Computed values

Q: What does r²SCAN give for NdScSi (I4/mmm) (remark: 4f moments left out)?
A: The magnetic moment is 0.33 μ_B/atom.

Q: What does r²SCAN give for V2MoRu (Fm-3m)?
A: The atomic volume is 13.8 Å³/atom.

Q: What does r²SCAN+rVV10 give for manganese germanide (Mn8Ge) (Fmmm)?
A: The shear modulus of elasticity is 42 GPa and the Young's modulus E is 106 GPa.

Q: What does optB86b-vdW give for Tb2CI2 (P-3m1)?
A: The atomic volume is 27.0 Å³/atom.

Q: What does r²SCAN give for NaTlO (P63mc)?
A: The E_f is -1.06 eV atom⁻¹.

Q: What does r²SCANh give for barium niobium tungsten oxide (Ba4Nb2WO12) (R-3m)?
A: The ε_∞ is 4.33, the lowest optical phonon frequency at Γ is 75 cm^-1 and the highest phonon frequency at Γ with the non-analytical term correction is 875 cm^-1.

Q: What does r²SCAN+rVV10 give for Nd2PbSi2Se8 (Cc)?
A: The lowest optical phonon frequency at Γ is 34 cm^-1 and the maximum phonon frequency ω_max is 447 cm^-1.

Task: estimate the r²SCAN result for a (100)-oriented surface of lanthanum magnesium silicide (La3Mg4Si4) (Immm).
Answer: surface formation energy 0.92 J/m²

Task: estimate the r²SCAN+rVV10 result for MoTeSe (P-3m1).
Answer: shear modulus of elasticity 32 GPa and Young's modulus E 77 GPa

Q: What does r²SCAN+rVV10 give for promethium mercury sulfide (Pm4HgS2) (Cmcm)?
A: The spectral bandwidth of optical hyperbolicity is 0.00 eV, the CIELAB chroma is 7, the lightness index L* is 73, the a* is 0.00, the CIELAB yellow-blue coordinate b* is 7 and the minimum plasma energy over polarizations is 1.54 eV.

Task: estimate the r²SCAN+rVV10 result for a (101)-oriented surface of strontium palladium platinum arsenide (SrPdPtAs2) (P21/c).
Answer: surface formation energy 0.92 J/m²

Task: estimate the Ziman's formula (on r²SCAN's electron-phonon coupling, with PBEsol's spin-orbit correction) result for Ta4MoC4 (I4/m).
Answer: relative increase in electron-phonon resistivity with temperature at 300 K in r²SCAN (spin-orbit correction included, if any) 0.420 % per K